r²SCAN with HSE06 band edges predicts that Li on BeTe(001) (remark: this method failed a lab check: a barrier's change between two contacts on one III–V crystal; this method failed a lab check: a barrier's change between two nitrides or other such compounds on Si or Ge) has a Schottky barrier height for electrons of 0.480 eV and a Schottky barrier height for holes of 1.93 eV.

r²SCAN+rVV10 with HSE06 band edges gives ZnSe(111)A (F4̄3m) covered by Pt₃Te₄(0001) (R3̄m) (remark: this method failed a lab check: a barrier's change between two metals on one substrate) a Schottky barrier height for electrons of 1.87 eV and a Schottky barrier height for holes of 0.476 eV.

r²SCAN+rVV10 with HSE06 band edges gives CuI(110) (F4̄3m) covered by TaAs₂(100) (C2/m) (remark: this method failed a lab check: a barrier's change between two metals on one substrate) a Schottky barrier height for electrons of 1.65 eV and a Schottky barrier height for holes of 0.901 eV.

r²SCAN+rVV10 with HSE06 band edges gives ZnS(110) (F4̄3m) covered by Rh₂P(110) (Fm3̄m) (remark: this method failed a lab check: a barrier's change between two metals on one substrate) a Schottky barrier height for electrons of 1.30 eV and a Schottky barrier height for holes of 2.11 eV.

r²SCAN+rVV10 with HSE06 band edges predicts that BP(100) (F4̄3m) covered by Ti(101̄0) (P6₃/mmc) (remark: this method failed a lab check: a barrier's change between two metals on one substrate) has a Schottky barrier height for electrons of 1.03 eV and a Schottky barrier height for holes of 0.924 eV.

r²SCAN+rVV10 with HSE06 band edges predicts that BN(0001) (P6₃/mmc) covered by AuSn(0001) (P6₃/mmc) (remark: this method failed a lab check: a barrier's change between two metals on one substrate) has a Schottky barrier height for electrons of 2.86 eV and a Schottky barrier height for holes of 2.66 eV.

r²SCAN+rVV10 with HSE06 band edges predicts that the Ti₃C₂Cl₂–MoSSe monolayer (Se side down) interface (remark: this method failed a lab check: a barrier's change between two contacts, against spectra) has a Schottky barrier height for electrons of 0.999 eV and a Schottky barrier height for holes of 0.948 eV.

r²SCAN+rVV10 with HSE06 band edges gives MgF₂(110) (P4₂/mnm) covered by Ti₅Si₄(100) (P4₁2₁2) (remark: this method failed a lab check: a barrier's change between two metals on one substrate) a Schottky barrier height for electrons of 2.18 eV and a Schottky barrier height for holes of 7.45 eV.

r²SCAN+rVV10 with HSE06 band edges gives MgSb₂O₆(101) (P4₂/mnm) covered by CoSn₂(110) (I4/mcm), coincidence cell 2 (remark: this method failed a lab check: a barrier's change between two metals on one substrate) a Schottky barrier height for electrons of -0.0157 eV and a Schottky barrier height for holes of 3.29 eV.

r²SCAN+rVV10 with HSE06 band edges gives AlSb(110) (F4̄3m) covered by CaAg(111) (Cmcm) (remark: this method failed a lab check: a barrier's change between two metals on one substrate) a Schottky barrier height for electrons of 0.779 eV and a Schottky barrier height for holes of 0.775 eV.

r²SCAN with HSE06 band edges predicts that the TaSi₂/InAlP₂(001) interface (remark: this method failed a lab check: a barrier's change between two contacts on one III–V crystal; this method failed a lab check: a barrier's change between two nitrides or other such compounds on Si or Ge) has a Schottky barrier height for electrons of 1.12 eV and a Schottky barrier height for holes of 1.11 eV.

r²SCAN with HSE06 band edges gives the Ni/GaP(100) interface (remark: this method failed a lab check: a barrier's change between two contacts on one III–V crystal; this method failed a lab check: a barrier's change between two nitrides or other such compounds on Si or Ge) a Schottky barrier height for electrons of 1.19 eV and a Schottky barrier height for holes of 1.05 eV. Experiment gives Ni on GaP a Schottky barrier for electrons of 1.27 eV (300 K, n-type; average where reported values spread).

r²SCAN+rVV10 with HSE06 band edges predicts that Ge(100) (Fd3̄m) covered by YH₂(110) (Fm3̄m), coincidence cell 2 (remark: this method failed a lab check: a barrier's change between two metals on one substrate) has a Schottky barrier height for electrons of 0.785 eV and a Schottky barrier height for holes of -0.114 eV.

r²SCAN+rVV10 with HSE06 band edges gives P63/mmc Ti2AlC(0001) on Pm-3m SrTiO3(100) (remark: this method failed a lab check: a barrier's change between two metals on one substrate) a Schottky barrier height for electrons of 0.0786 eV and a Schottky barrier height for holes of 3.26 eV.

r²SCAN with HSE06 band edges predicts that the Y₃Ge₅/BeTe(001) interface (remark: this method failed a lab check: a barrier's change between two contacts on one III–V crystal; this method failed a lab check: a barrier's change between two nitrides or other such compounds on Si or Ge) has a Schottky barrier height for electrons of 2.02 eV and a Schottky barrier height for holes of 0.390 eV.

r²SCAN+rVV10 with HSE06 band edges predicts that Fm-3m DyH2(110) on P63mc GaN(11-20), fit 3 (remark: this method failed a lab check: a barrier's change between two metals on one substrate; 4f levels left out) has a Schottky barrier height for electrons of 0.752 eV and a Schottky barrier height for holes of 2.45 eV.